1. Sr$_{3}$Zn$_{2}$P$_{4}$ (C2/m): PET-MAD-S 1.6 (machine-learned potential) isotropic shear modulus μ (Hill approximation) 36.62 GPa, VRH Young's modulus 90.05 GPa, Hill-averaged Poisson ratio 0.230, isotropic aggregate V$_{P}$ 4.994 km s⁻¹, polycrystalline transverse sound velocity 2.959 km s⁻¹, elastic Debye temperature θ$_{D}$ 343.9 K
2. tetragonal germanium disulfide (I-42d): r²SCAN isotropic shear modulus μ (Hill approximation) 16.30 GPa, VRH Young's modulus 39.87 GPa, C11 45.81 GPa, C12 -1.28 GPa, C13 24.94 GPa; vs expt.: GeS2 (amorphous): shear modulus = 8.9 GPa, Young's modulus = 20 GPa
3. Sc3HfCo4 (Pmmm): MACE-MPA-0 (machine-learned potential) isotropic shear modulus μ (Hill approximation) 60.80 GPa, VRH Young's modulus 157.1 GPa, Hill-averaged Poisson ratio 0.292, isotropic aggregate V$_{P}$ 5.274 km s⁻¹, polycrystalline transverse sound velocity 2.860 km s⁻¹, elastic Debye temperature θ$_{D}$ 382.4 K
4. Na2NiCuAs2 (P-6m2): MACE-MPA-0 (machine-learned potential) isotropic shear modulus μ (Hill approximation) 15.26 GPa, VRH Young's modulus 40.99 GPa, C11 94.76 GPa, C12 64.39 GPa, C13 17.44 GPa, C33 49.73 GPa
5. Ru$_{2}$RhNi$_{2}$Ga$_{5}$ (R-3m): SevenNet-l3i5 (machine-learned potential) isotropic shear modulus μ (Hill approximation) 21.18 GPa, VRH Young's modulus 61.07 GPa, C11 217.7 GPa, C12 153.4 GPa, C13 150.1 GPa, C33 220.4 GPa
6. YTlSe$_{2}$ (R-3m), constrained to the ScTlSe$_{2}$ lattice: r²SCAN isotropic shear modulus μ (Hill approximation) 32.75 GPa, VRH Young's modulus 84.19 GPa, C11 108.0 GPa, C12 36.31 GPa, C13 47.33 GPa
7. fluorite neptunium dioxide: PET-OMat-S (machine-learned potential) isotropic shear modulus μ (Hill approximation) 76.95 GPa, VRH Young's modulus 201.7 GPa, C11 343.9 GPa, C12 93.89 GPa, C44 55.02 GPa, Hill-averaged Poisson ratio 0.310
8. Ag$_{2}$AlGaO$_{4}$ (R-3m): MACE-MPA-0+D3(BJ) (machine-learned potential) isotropic shear modulus μ (Hill approximation) 60.94 GPa, VRH Young's modulus 161.7 GPa, C11 252.5 GPa, C12 88.03 GPa, C13 72.12 GPa, C33 468.9 GPa